Within r2SCAN+U+rVV10, Hg₂Ni₃O₈ (C2/m) is found to have a magnetic moment per atom of 0.0 μ_B/atom.

Within optB86b-vdW, S (R3̄) is found to have a magnetic moment per atom of 0.0 μ_B/atom.

Within GGA-PBEsol, S₂SnTa (P6₃/mmc) is found to have a magnetic moment per atom of 0.0 μ_B/atom.

Within r2SCAN meta-GGA, GaGeNi₂ (Fm3̄m) is found to have a magnetic moment per atom of 0.0 μ_B/atom.

Within HSE06 hybrid DFT, GePb₂SnTe₄ (R3m) is found to have a magnetic moment per atom of 0.0 μ_B/atom.

Within r2SCAN+U, FeGaF6 (R-3) is found to have a magnetic moment per atom of 0.0 μ_B/atom.

LiRb₂Sb (P6₃/mmc) was studied in HSE06+D3, where its magnetic moment per atom equals 0.0 μ_B/atom.

Ho3AsSeS (P63mc) was studied in r2SCAN+rVV10 (remark: 4f moments left out), where its magnetic moment per atom equals 0.0 μ_B/atom.

Within r2SCAN meta-GGA, IrSnTi (F4̄3m) is found to have a magnetic moment per atom of 0.3 μ_B/atom.

Within HSE06 hybrid DFT, PrEu2TaO6 (P21/c) (remark: 4f moments left out) is found to have a magnetic moment per atom of 0.0 μ_B/atom.

Within HSE06+D3, As₂ClGa₂H₂I (R3m) is found to have a magnetic moment per atom of 0.0 μ_B/atom.

AlO₄Ta (Pbcn) was studied in HSE06 hybrid DFT, where its magnetic moment per atom equals 0.0 μ_B/atom.